First-principles data

Task: estimate the r²SCAN+rVV10 result for 3C-SiC.
Answer: ρ 3.23 g/cc, formation energy with respect to competing phases -324 meV/atom and cohesion energy 6.59 eV/atom
Measurements on it find a density of 3.211 g/cm³ (3C) and a cohesive energy of 6.37 eV per atom (zincblende).

Q: What does r²SCAN+rVV10 give for NbOBr₂ (C2)?
A: The heat of formation is -1.8 eV/atom.

Q: What does PBEsol give for HfCoP (Pnma)?
A: The heat of formation is -1.2 eV/atom.

Q: What does rev-vdW-DF2 give for SnGeS₂ (Cmc2₁)?
A: The ρ is 4.52 g/cc and the formation energy with respect to competing phases is 36 meV/atom.

Q: What does r²SCAN+rVV10 give for the (11-20) surface of La3Pd4 (R-3)?
A: The work function Φ is 3.4 eV.

Q: What does r²SCAN give for ZrNb (Pm3̄m)?
A: The heat of formation is 0.2 eV/atom.

Q: What does VASP (r²SCAN) give for Mg-doped GaP (1×10¹⁴ cm⁻³) under +0.6% strain (remark: the next with an even envelope)?
A: The energy separation to the next level is 33.3 meV.

Q: What does r²SCAN+rVV10 give for Bi₂CdS₄ (C2/m)?
A: The heat of formation is -0.5 eV/atom.